Simulation summary

formula & system & functional & remark & electric quadrupole coupling constant C_Q of the ²H nucleus [MHz] & EFG tensor asymmetry \\
\hline
amorphous InGaO_x (In/Ga = 1/5) & H atom (of a hydroxyl; nearest O at 0.982 and 1.81 Å; its O has Ga at 1.95 Å (which has 4 O), In at 2.23 Å (6 O); H at 2.26 Å) at an O vacancy holding two H (charge +2; as one H on metal and a hydroxyl; the missing O was bonded to 1 In and 2 Ga; nearest metals Ga at 1.8 Å, Ga at 1.9 Å, In at 2.3 Å, Ga at 3.1 Å and Ga at 3.3 Å) & HSE06 on r2SCAN geometries & such values missed their lab check, which had only other elements; a learned potential made the glass & 0.238 & 0.08 \\